{"compound": "2H-SiC", "space_group": "P63mc", "method": "DD-r²SCANH", "computed band gap E_g [eV]": 3.53, "observed": "band gap 3.33 eV (2H, indirect, exciton gap)"}
{"compound": "RbSnO(AsO4)", "space_group": "Pna2_1, No. 33", "method": "DFT-HSE06", "computed band gap E_g [eV]": 4.25}
{"compound": "CdS", "space_group": "P63mc", "method": "DFT-HSE06", "computed band gap E_g [eV]": 2.15, "observed": "CdS (sphalerite, F-43m): band gap 2.42 eV (298 K)"}
{"compound": "Li5AlSi2O8", "space_group": "C2, No. 5", "method": "GW (G0W0@r²SCAN)", "computed band gap E_g [eV]": 8.36}
{"compound": "Hg2ZnS3", "space_group": "Cmc2_1, No. 36", "method": "DFT-HSE06", "computed band gap E_g [eV]": 1.29}
{"compound": "Ruddlesden-Popper SrNdCoO4", "space_group": "I4mm, No. 107", "method": "DFT-r2SCAN", "remark": "4f levels left out", "computed band gap E_g [eV]": 0.52}
{"compound": "strontium metatantalate", "space_group": "Pm-3, No. 200", "method": "r²SCAN+rVV10", "computed band gap E_g [eV]": 2.61, "observed": "SrTa2O6 (phase not stated): band gap 4.4 eV (powder)"}
{"compound": "LiGeSbSe3", "space_group": "P3m1", "method": "DFT-HSE06", "computed band gap E_g [eV]": 0.96}
{"compound": "La16MgCu15Sb32", "space_group": "I-42m, No. 121", "method": "r²SCAN+rVV10", "computed band gap E_g [eV]": 0.00}
{"compound": "Y3GaTe2", "space_group": "I4/mmm, No. 139", "method": "DFT-HSE06", "computed band gap E_g [eV]": 0.00}
{"compound": "Zr6Nb30C24S", "space_group": "Cm, No. 8", "system": "spin-paired calculation", "method": "DFT-r2SCAN", "computed band gap E_g [eV]": 0.00}
{"compound": "Ca3Ir2Ge2", "space_group": "Pbcm, No. 57", "method": "DFT-r2SCAN", "computed band gap E_g [eV]": 0.00}
{"compound": "SrAcRh", "space_group": "Pnma, No. 62", "method": "DFT-r2SCAN", "computed band gap E_g [eV]": 0.00}
{"compound": "Co2HfGa", "space_group": "Fm-3m, No. 225", "method": "DFT-r2SCAN", "computed band gap E_g [eV]": 0.00}
{"compound": "HfPd5", "space_group": "Cmmm, No. 65", "method": "r²SCAN+rVV10", "computed band gap E_g [eV]": 0.00}
{"compound": "TlCu3S3", "space_group": "Pm-3n, No. 223", "method": "DFT-HSE06", "computed band gap E_g [eV]": 0.00}
{"compound": "rock-salt indium monophosphide", "space_group": "Fm-3m, No. 225", "method": "DFT-r2SCAN", "computed band gap E_g [eV]": 0.00, "observed": "InP (phase not stated): band gap 1.35 eV (direct, unstrained)"}
{"compound": "Ca2Pt3O8", "space_group": "R-3m, No. 166", "method": "DFT-HSE06", "computed band gap E_g [eV]": 2.91}
{"compound": "YTh4", "space_group": "Immm, No. 71", "method": "DFT-r2SCAN", "computed band gap E_g [eV]": 0.00}
{"compound": "AgIrF6", "space_group": "R-3, No. 148", "method": "DFT-r2SCAN", "computed band gap E_g [eV]": 0.25}
{"compound": "Sc2NbN3", "space_group": "P-3m1, No. 164", "method": "DFT-HSE06", "computed band gap E_g [eV]": 0.00}
{"compound": "magnesium iodate", "space_group": "P2_1, No. 4", "method": "DFT-HSE06", "computed band gap E_g [eV]": 5.03}
{"compound": "thallium tetracyanoborate", "space_group": "I4_1/a, No. 88", "system": "start: r²SCAN", "method": "GW (G0W0@r²SCAN)", "computed band gap E_g [eV]": 8.04}
{"compound": "Ni5Sn", "space_group": "C2/m, No. 12", "method": "DFT-r2SCAN", "computed band gap E_g [eV]": 0.00}
{"compound": "K2Pb2Ge2O7", "space_group": "P-3, No. 147", "method": "G0W0 with spin-orbit coupling", "computed band gap E_g [eV]": 4.94}
{"compound": "Ca3Ag2Zn2P4", "space_group": "P-3m1, No. 164", "method": "DFT-HSE06", "computed band gap E_g [eV]": 0.09}
{"compound": "CdGeN2", "space_group": "Pna21", "system": "start: HSE06", "method": "G0W0@HSE06 with spin-orbit coupling", "computed band gap E_g [eV]": 2.63}
{"compound": "LiYbSb", "space_group": "Pnma, No. 62", "method": "r²SCAN+rVV10", "computed band gap E_g [eV]": 0.00}
{"compound": "stannous hydrogen phosphate", "space_group": "P2_1/c, No. 14", "method": "DFT-HSE06", "computed band gap E_g [eV]": 4.45}
{"compound": "AgIn2AsS2", "space_group": "I-4m2, No. 119", "method": "DFT-HSE06", "computed band gap E_g [eV]": 0.78}
{"compound": "Mg4Ti5TaO16", "space_group": "P1, No. 1", "method": "DFT-HSE06", "computed band gap E_g [eV]": 1.41}
{"compound": "Na15Ba12MoAs16", "space_group": "P1", "method": "r²SCANh", "computed band gap E_g [eV]": 0.39}